First-principles data

r²SCAN run on MgVO₂ (P2/c), neutral v_Mg defect, in the magnesium-rich limit finished: ΔEf = 1.80 eV
r²SCAN run on GaIr₂O₆ (P4₂/mnm) (remark: the magnetic order is undecided) finished: net spin moment = 0.00 μB/atom
r²SCAN run on AlTiTaO6 (P42nm) finished: net spin moment = 0.00 μB/atom
r2SCAN+rVV10 run on KAs (P2₁2₁2₁), (1 0 1) surface plane finished: ionisation energy = 2.16 eV
r²SCAN run on Ni7Pt4Te (P4/mmm), (001) surface finished: surface energy per unit area = 0.97 J/m²
r²SCAN run on AlSiCN (Pmn2₁) finished: formation energy = -0.91 eV atom⁻¹
learned potential, on a structure that it relaxed and DFT didn't run on NiMn₄O₅ (I4/m), (0 0 1) surface plane, slab: large finished: CO adsorption energy from a machine learning potential (structure relaxed with that potential, not DFT) = -0.49 eV
r2SCANh run on SrCa₂PSI (P3m1) finished: net spin moment = 0.00 μB/atom